DFT results

Formula & Space group & Case & Method & Remark & Result \\
\hline
NaSr2CBr & P4mm & +1.5% uniaxial strain along [100] & PBE & - & density of electronic states g(E) within roughly 0.2 eV on either side of the Fermi level 0.299 states/eV per atom; energy relative to the unstrained structure 0.363 meV per atom; uniaxial normal stress (compression negative) 0.332 GPa \\
LiMgIn$_2$ & No. 216 & at 1.5 GPa & PBEsol & - & density of electronic states g(E) within roughly 0.2 eV on either side of the Fermi level 0.479 states/eV per atom; average v$_F$ 9.217 10⁵ m/s \\
LaRhAs & No. 109 & +1.5% uniaxial strain along [110] & PW91 & - & density of electronic states g(E) within roughly 0.2 eV on either side of the Fermi level 0.565 states/eV per atom \\
PtMoSe$_4$ & No. 164 & - & PBEsol & doubtful: the average over energy may be far from the value at the Fermi level itself, and can even change the other way & density of electronic states g(E) within roughly 0.2 eV on either side of the Fermi level 0.263 states/eV per atom \\
MgCu2-type SrAl$_2$ & No. 227 & - & r2SCAN & - & density of electronic states g(E) within roughly 0.2 eV on either side of the Fermi level 0.442 states/eV per atom; polycrystalline shear modulus in the Voigt-Reuss-Hill approximation 41.04 GPa; Hill-averaged Young's modulus 97.30 GPa; c$_{11}$ 104.2 GPa; c$_{12}$ 25.24 GPa; c$_{44}$ 42.09 GPa \\
Ni$_2$AlFe & No. 123 & - & PW91 & - & density of electronic states g(E) within roughly 0.2 eV on either side of the Fermi level 0.803 states/eV per atom; average v$_F$ 3.144 10⁵ m/s; spin polarization near the Fermi level -51.02 %; maximum site-projected spin moment 2.777 μ_B \\
WTiO$_4$ & No. 65 & +3.6% shear strain between [100] and [001] & r2SCAN & - & density of electronic states g(E) within roughly 0.2 eV on either side of the Fermi level 0.609 states/eV per atom \\
PdNi$_3$ & No. 65 & +1% uniaxial strain along [001] & PBE & - & density of electronic states g(E) within roughly 0.2 eV on either side of the Fermi level 1.677 states/eV per atom; spin polarization near the Fermi level -80.23 %; maximum site-projected spin moment 0.748 μ_B; energy relative to the unstrained structure 0.685 meV per atom; uniaxial normal stress (compression negative) 1.872 GPa \\